First-principles data

* monazite-type LaAsO4, P-on-As substitution, 1 in 4: HSE substitution energy -4.05 eV
* InGa3Te4 (space group No. 186), Sn-on-Ga substitution (site 1 of 3), 1 in 18: vdW-DF3-opt1 (remark: doubtful: it includes the strain energy of another functional's geometry) substitution energy 0.81 eV
* Pd3In2Sb (space group No. 63): PET-OMat-S (machine-learned potential) ΔHf -0.46 eV/atom
* (010)-oriented Ta2NbP surface (space group No. 63), 14.4 Å film: r²SCAN+SOC (remark: doubtful: it includes the strain energy of another functional's geometry) E_surf 2.71 J/m2